First-principles data

* methylated amorphous SiO<sub>2</sub> with 2.8 Si-CH<sub>3</sub>/nm² and 1.4 OH/nm² (model of SiOCH), tricarbonyl(trimethylenemethane)ruthenium adsorbed on a full inhibitor layer of (dimethylamino)trimethylsilane (bound by SiMe3(NMe2) + H* → SiC3H9* + C2H7N; 0.7 per nm²), 1.45 nm² cell: rev-vdW-DF2//r²SCAN+rVV10 (remark: not checked against measurements; one patch of a glass that a learned potential made; the slab may have a lower form) energy change on adsorption of the intact molecule (negative if bound) -0.48 eV